First-principles data

| crystal | symmetry | theory | result |
|---|---|---|---|
| AlB2-type HfB2 | P6/mmm | r2SCAN | DOS within ~0.4 eV of E<sub>F</sub> 0.090 states/eV per atom; polarization-averaged intraband plasma energy 4.822 eV; basal-plane Drude plasma energy ħω_p 4.895 eV; intraband plasma frequency ω<sub>p</sub> (E ∥ c) 4.672 eV; product of resistivity and electron mean free path, averaged over directions 21.81 10⁻¹⁶ Ω m²; in-plane ρ<sub>0</sub> × λ (⊥ c) 21.18 10⁻¹⁶ Ω m² |
| Co4MnFe3 | Im-3m | PBEsol+SOC | DOS within ~0.4 eV of E<sub>F</sub> 0.649 states/eV per atom; highest spin moment of any atom 3.037 μB; maximum absolute local orbital moment 0.069 μB |
| monoclinic CaGe<sub>2</sub>P<sub>2</sub> | C2/m | HSE06 | DOS within ~0.4 eV of E<sub>F</sub> 0.064 states/eV per atom |
| tetragonal Ca-Mg-Al compound Ca<sub>3</sub>Mg<sub>2</sub>Al | P4/mmm | LDA | DOS within ~0.4 eV of E<sub>F</sub> 0.691 states/eV per atom |
| cubic Mg-Sc-Ni compound MgScNi<sub>4</sub> | F-43m | PBEsol+SOC | DOS within ~0.4 eV of E<sub>F</sub> 0.850 states/eV per atom |
| orthorhombic indium silicide InSi | Cmcm | optB86b-vdW | DOS within ~0.4 eV of E<sub>F</sub> 0.437 states/eV per atom |
| AlB2-type MgB<sub>2</sub> | - | HSE06 | DOS within ~0.4 eV of E<sub>F</sub> 0.198 states/eV per atom |
| tetragonal Co-Ni-In compound Co<sub>2</sub>NiIn<sub>3</sub> | P4/mmm | HISS | DOS within ~0.4 eV of E<sub>F</sub> 0.217 states/eV per atom; spin polarization near the Fermi level -12.78 %; highest spin moment of any atom 1.947 μB |
| triclinic Al<sub>6</sub>N<sub>2</sub>P<sub>2</sub>SbAs | P1 | vdW-DF-cx | DOS within ~0.4 eV of E<sub>F</sub> 0.077 states/eV per atom |
| tetragonal Cr-Sn compound CrSn<sub>2</sub> | I4/mmm | vdW-DF3-opt1 | DOS within ~0.4 eV of E<sub>F</sub> 0.618 states/eV per atom |
| tetragonal Rh-Pt compound Rh<sub>5</sub>Pt | P4/mmm | r2SCAN | DOS within ~0.4 eV of E<sub>F</sub> 1.393 states/eV per atom |
| Ga4NAs3 | Cm | vdW-DF-C09 | DOS within ~0.4 eV of E<sub>F</sub> 0.079 states/eV per atom |